orthorhombic K$_6$FeCl$_8$ in Immm, No. 71 by r2SCAN+U+rVV10 -> heat of formation -2.02 eV/atom
Br2CeSe2 in #12 by r2SCAN+rVV10 -> heat of formation -1.49 eV/atom
monoclinic Pd$_2$Ag$_4$Au$_3$ in C2/m, No. 12 by r2SCAN -> heat of formation -0.11 eV/atom
triclinic BaAg$_2$Te$_2$Se$_6$ in P$\bar{1}$, No. 2 by r2SCAN+rVV10 -> heat of formation -0.44 eV/atom
cubic TaMnFe$_4$ in F$\bar{4}$3m, No. 216 by r2SCAN -> heat of formation -0.11 eV/atom
VO2 in Pnma by r2SCAN+U -> heat of formation -2.39 eV/atom; vs experiment: V2O4 (α, P21/c): formation enthalpy = -341.1 kcal/mol (298 K)
trigonal BaYAu$_2$Ge$_2$ in P$\bar{3}$m1, No. 164 by r2SCAN -> heat of formation -0.83 eV/atom
MgNiPd2 in P4/mmm by r2SCAN -> heat of formation -0.35 eV/atom
orthorhombic HfGa$_2$ in Cmmm, No. 65 by r2SCAN -> heat of formation -0.50 eV/atom
hexagonal W$_4$Fe$_3$ in P6/mmm, No. 191 by r2SCAN -> heat of formation 0.16 eV/atom
rhombohedral Cs$_2$NpW$_3$O$_{12}$ in R$\bar{3}$m, No. 166 by r2SCAN -> heat of formation -2.58 eV/atom
MoCr2Si in P42/mmc by r2SCAN -> heat of formation -0.15 eV/atom
monoclinic HfTiSe$_4$ in C2/m, No. 12 by r2SCAN+rVV10 -> heat of formation -1.41 eV/atom
Tl5GaBr6 in C2/m by r2SCAN+rVV10 -> heat of formation -0.84 eV/atom
hexagonal SrYPt$_2$As$_2$ in P6$_3$/mmc, No. 194 by r2SCAN -> heat of formation -1.28 eV/atom
monoclinic YMgZn$_{11}$ in C2/m, No. 12 by r2SCAN -> heat of formation -0.19 eV/atom
monoclinic Rb$_3$Pa$_2$UN$_6$ in C2/m, No. 12 by r2SCAN -> heat of formation -1.30 eV/atom
rhombohedral SnV$_3$Cl$_8$ in R$\bar{3}$m, No. 166 by r2SCAN+U+rVV10 -> heat of formation -1.44 eV/atom
hexagonal HoRhIn in P$\bar{6}$2m, No. 189 by r2SCAN -> heat of formation -0.86 eV/atom
tetragonal La$_2$Pd$_4$CuAs$_3$ in P$\bar{4}$m2, No. 115 by r2SCAN -> heat of formation -0.93 eV/atom
rhombohedral K$_4$NaPa$_3$Se$_8$ in R$\bar{3}$m, No. 166 by r2SCAN+rVV10 -> heat of formation -1.60 eV/atom
tetragonal TiNb$_2$Si$_2$ in P4/mbm, No. 127 by r2SCAN -> heat of formation -0.82 eV/atom
cubic Co$_2$VSn in Fm$\bar{3}$m, No. 225 by r2SCAN -> heat of formation -0.08 eV/atom
tetragonal BaLaS$_2$F in P4/nmm, No. 129 by r2SCAN+rVV10 -> heat of formation -2.96 eV/atom